{"compound": "La2Pd3GaSi4", "space_group": "P-4m2", "method": "r2SCAN meta-GGA", "volume-normalized absorption cross section of a small nanosphere in water (400–700 nm) [μm²/μm³]": 16, "volume-normalized absorption cross section of a small nanosphere in water (700–1350 nm) [μm²/μm³]": 6.9}
{"compound": "VW2B4", "space_group": "Immm", "method": "r2SCAN meta-GGA", "V-site μ_spin magnitude (incl. SOC) [μ_B]": 0.44}
{"compound": "KPbVBr6", "space_group": "P-31c", "method": "r2SCAN+U+rVV10", "occupied V 3d band center relative to the valence band maximum [eV]": -1.86, "4p orbital population per Br atom (occupied states)": 5.5, "occupied Br 4p band center relative to the valence band maximum [eV]": -1.97}
{"compound": "LaAcCuS4", "space_group": "P21/m", "method": "r2SCAN meta-GGA", "minimum Cu–S interatomic distance [Å]": 2.25, "minimum La–S interatomic distance [Å]": 2.87, "minimum Ac–S interatomic distance [Å]": 2.98}
{"compound": "Tl2CuF4", "space_group": "I4/mmm", "method": "r2SCAN+U", "largest local spin moment inside an integration sphere [μ_B]": 0.79}
{"compound": "La2Pt4Ga3P", "space_group": "P-4m2", "method": "r2SCAN meta-GGA", "V/N [Å3/atom]": 19.1}
{"compound": "VCuGe2", "space_group": "P4/nmm", "method": "r2SCAN meta-GGA", "vanadium electric field gradient (V_zz) [×10²¹ V/m²]": -2.29, "electric field gradient asymmetry η at the vanadium nucleus": 0.00, "size of the V NMR quadrupolar coupling C_Q [MHz]": 2.87, "position of the highest-frequency peak in the vanadium NQR spectrum [MHz]": 0.616, "copper electric field gradient (V_zz) [×10²¹ V/m²]": 2.18, "electric field gradient asymmetry η at the copper nucleus": 0.00}
{"compound": "Cs2CdPdCl6", "space_group": "I4/mmm", "method": "r2SCAN+SOC", "hole-band spin splitting [meV]": 0.00, "coefficient α of the SOC-induced valence-band spin splitting [eV Å]": 0.00, "spin-orbit-induced spin splitting in the conduction band [meV]": 0.00, "spin-splitting coefficient α for conduction electrons [eV Å]": 0.00}
{"compound": "La2CuN2F2", "space_group": "I4/mmm", "method": "r2SCAN meta-GGA", "average net Bader charge per La atom [e]": 2.04, "average net Bader charge per Cu atom [e]": 0.67, "average net Bader charge per N atom [e]": -1.53, "average net Bader charge per F atom [e]": -0.85}
{"compound": "RaCe2Mn2O7", "space_group": "I4/mmm", "method": "r2SCAN+U", "radium electric field gradient (V_zz) [×10²¹ V/m²]": 23.6, "electric field gradient asymmetry η at the radium nucleus": 0.00, "manganese electric field gradient (V_zz) [×10²¹ V/m²]": 1.29, "electric field gradient asymmetry η at the manganese nucleus": 0.08, "size of the Mn NMR quadrupolar coupling C_Q [MHz]": 10.3, "position of the highest-frequency peak in the manganese NQR spectrum [MHz]": 3.07}
{"compound": "Pt5Zn", "space_group": "Cmmm", "method": "r2SCAN meta-GGA", "L* value": 87, "a*": 0.00, "b* coordinate in CIELAB colour space": 3, "chroma C*": 3}
{"compound": "Sc3Ni6Ge2", "space_group": "Im-3m", "method": "r2SCAN meta-GGA", "scandium electric field gradient (V_zz) [×10²¹ V/m²]": 0.55, "electric field gradient asymmetry η at the scandium nucleus": 0.00, "size of the Sc NMR quadrupolar coupling C_Q [MHz]": 2.90, "position of the highest-frequency peak in the scandium NQR spectrum [MHz]": 0.621, "nickel electric field gradient (V_zz) [×10²¹ V/m²]": 2.69, "electric field gradient asymmetry η at the nickel nucleus": 0.34}
{"compound": "Pd2ZrGa", "space_group": "Pmmn", "method": "r2SCAN meta-GGA", "4p orbital population per Ga atom (occupied states)": 2.4, "E_F-referenced center of mass of the occupied Ga 4p partial DOS [eV]": -3.12}
{"compound": "Nd2Te4O11", "space_group": "C2/c", "method": "r2SCAN meta-GGA", "bulk modulus B [GPa]": 55}
{"compound": "MgHfAgAu", "space_group": "F-43m", "method": "r2SCAN meta-GGA", "minimum Hf–Ag interatomic distance [Å]": 2.88, "minimum Hf–Au interatomic distance [Å]": 2.88, "minimum Mg–Ag interatomic distance [Å]": 2.88}
{"compound": "Sc3HfIr2", "space_group": "Pmc21", "method": "r2SCAN meta-GGA", "Drude plasma energy ħΩ_p [eV]": 2.14, "square root of the mean-square Fermi velocity [×10⁵ m/s]": 1.93, "figure of merit ρ_0λ [×10⁻¹⁶ Ω m²]": 22.4, "ħω_p,min [eV]": 1.76, "max. plasma freq. [eV]": 2.53, "ρ_0λ along the best axis [×10⁻¹⁶ Ω m²]": 16.3}